Computed values

[LAK] EuIn₂Al₂ [Imm2]: net moment = 1.4 μB/atom
[DFT-PBE] Ti₂TaWCo₈ [P3m1]: net moment = 0.4 μB/atom
[DFT-PBE] Zr₆Fe₇Zn₁₆ [Fm3̄m]: net moment = 0.4 μB/atom
[AM05] ZrMo₃Fe₃Ge₆ [Cmm2] (remark: not the ground state): net moment = 0.5 μB/atom
[DFT-r2SCAN] fcc cobalt: net moment = 1.8 μB/atom; vs lab value: saturation moment per atom 1.7 μB (close-packed cubic)
[AM05] KTiSe₂ [R3m], -4.5% isotropic strain within the (0001) plane: net moment = 0.0 μB/atom
[DFT-r2SCAN] Mn₂NiPd [Pmmm], cell parameters taken from Mn₂PtPd: net moment = 0.0 μB/atom
[PBE+U] NaFeSnO₄ [Pmc2₁]: net moment = 0.0 μB/atom
[DFT-PBE] RbVBr₃ [P6₃/mmc]: net moment = 0.6 μB/atom
[DFT-PBE] VPt₃Se₈ [P3̄m1], +2% strain along the [11̄00] axis, no transverse cell relaxation: net moment = 0.1 μB/atom
[DFT-PBE] Ta₃RuCo₂Si₃ [Pmma]: net moment = 0.1 μB/atom
[r2SCAN+D3(BJ)] GdGa₂AlO₆ [R3], uniaxially strained by +1.5% along [0001]: net moment = 0.7 μB/atom
[PW91] EuCdZnP₂ [P3m1], +3% isotropic strain within the (112̄0) plane: net moment = 1.4 μB/atom
[DFT-r2SCAN] ScAu₂FeO₄ [C2/m], +1% isotropic strain within the (001) plane: net moment = 0.0 μB/atom
[DFT-PBEsol] K₂FeCoSe₄ [C2], -1.2% isotropic strain within the (001) plane: net moment = 0.1 μB/atom
[r2SCAN+rVV10] H2NiO2 [P-3m1], +0.75% biaxial strain in the (0001) plane: net moment = 0.4 μB/atom
[DFT-PBE] Mn2Co2N [Cmmm], +1.5% uniaxial strain along [100], other dimensions held: net moment = 1.4 μB/atom
[DFT-PBE] CaFe₂HfO₆ [R32]: net moment = 0.6 μB/atom
[DFT-PBEsol] Co₆TaGeSi [P6̄], ferromagnetic: net moment = 0.3 μB/atom
[PBE0] Na₅CoSO₂ [P4/mmm], -0.5% isotropic strain within the (001) plane: net moment = 0.2 μB/atom
[optB86b-vdW] Ti₃CrN₄ [C2/m]: net moment = 0.1 μB/atom
[DFT-PBEsol] Rb₂MoCl₆ [Fm3̄m]: net moment = 0.2 μB/atom
[RPBE] Fe₇Ni [Im3̄m]: net moment = 2.3 μB/atom
[DFT (LDA)] CdMnSeTe [Cm]: net moment = 0.0 μB/atom